Nb5V3 [P4/mmm, #123]
functional: PET-OMat-S (machine-learned potential)
softest optical mode frequency at q = 0 (negative if unstable): -37.65 1/cm

CdN2Si [I-42d, #122], at 15 GPa
functional: r²SCAN
softest optical mode frequency at q = 0 (negative if unstable): 135.2 1/cm
orientationally averaged electronic relative permittivity εr,∞: 5.185
n∞ (orientational average): 2.277
linear birefringence (e-ray index minus o-ray index): -0.058

PdPtZr4 [P4/mmm, #123]
functional: PET-OMat-S (machine-learned potential)
softest optical mode frequency at q = 0 (negative if unstable): 72.95 1/cm

AsCdGaS [R3m, #160]
functional: WC
softest optical mode frequency at q = 0 (negative if unstable): 49.44 1/cm

As4Ba2HfRh2Ti [C222, #21], in the Ba2HfTiRh2P4 lattice
functional: PET-OMAD-S (machine-learned potential)
softest optical mode frequency at q = 0 (negative if unstable): 76.70 1/cm

L12 NbRu3
functional: GGA-PBEsol
softest optical mode frequency at q = 0 (negative if unstable): 143.2 1/cm

PdPt3Zn4 [P4/mmm, #123], in the PdAu3Zn4 lattice
functional: r²SCAN
softest optical mode frequency at q = 0 (negative if unstable): 48.92 1/cm

zinc-blende boron phosphide, uniaxial ε_[110] = +2%, ε⊥ = 0
functional: r²SCAN+D3(BJ)-ATM
softest optical mode frequency at q = 0 (negative if unstable): 796.5 1/cm
orientationally averaged electronic relative permittivity εr,∞: 8.759
n∞ (orientational average): 2.960
measured: unstrained BP (F-43m): electronic permittivity 7.8 (300 K), refractive index 3